An atomically thin sheet of MoSSe in Pm (number of layers: 1) was studied in HSE06@PBE (remark: doubtful), where its conduction band minimum below the vacuum level equals 3.9 eV.
Within DFT-PBE, the (001) surface of SnGeO4 in P2_1/c (7.7 Å thick layer) is found to have a conduction band minimum below the vacuum level of 6.1 eV.
The (10-11) surface of titanium(IV) oxide in P6_222 (7.8 Å thick layer) was studied in DFT-PBEsol, where its conduction band minimum below the vacuum level equals 4.5 eV. Measurements on TiO2 (phase not stated) find an electron affinity of 3.9 eV.
Within DFT-PBE, the (11-20) surface of GaAlN2 in R3m (4.7 Å film) is found to have a conduction band minimum below the vacuum level of 3.9 eV.
Within HSE06@PBE, the (100) surface of SnSiO4 in P-42_1m (6.8 Å thick layer) is found to have a conduction band minimum below the vacuum level of 5.4 eV.
Within DFT-PBE, the (010) surface of In3P2As in Imm2 (19.2 Å thick layer) is found to have a conduction band minimum below the vacuum level of 4.4 eV.
The (010) surface of Ga5AsSb4 in Cm (4.3 Å thick layer) was studied in DFT-PBEsol, where its conduction band minimum below the vacuum level equals 3.9 eV.
Within DFT-PBE, the (001) surface of t-lanthanum orthoniobate (11.7 Å thick layer) is found to have a conduction band minimum below the vacuum level of 3.0 eV.
Within optB86b-vdW, a sheet of 1T-HfS2 in P-3m1 (2 layers) is found to have a conduction band minimum below the vacuum level of 5.3 eV.
The (11-20) surface of YAgF4 in R-3m (6.0 Å film) was studied in DFT (LDA), where its conduction band minimum below the vacuum level equals 4.4 eV.
The (11-20) surface of B2NP in R3m (7.2 Å thick layer) was studied in DFT (LDA), where its conduction band minimum below the vacuum level equals 5.1 eV.
Within DFT-PBEsol, the (100) surface of Ag2InAlSe4 in I-4 (15.0 Å film) is found to have a conduction band minimum below the vacuum level of 5.3 eV.